First-principles data

Calculations on an ordered monolayer of the phosphonic acid C2H7O3P (R-PO(OH)2 → RPO3H* + ½ H2, R = ethyl) on clean Ta(110) (molecules packed at 3.72 per nm², 2 to a cell) with optB88-vdW on rev-vdW-DF2 geometries (remark: not checked against measurements; noisy by about 0.05 eV) yield a work function Φ of the uncoated substrate of 4.99 eV. With r2SCAN+rVV10 on rev-vdW-DF2 geometries, we obtain for an ordered monolayer of the carboxylic acid C11H5F17O2 (R-COOH → RCOO* + ½ H2, R = 1H,1H,2H,2H-perfluorodecyl) on clean Cu(110) (molecules packed at 3.72 per nm², 2 to a cell) (remark: not checked against measurements) a work function Φ of the uncoated substrate of 4.55 eV.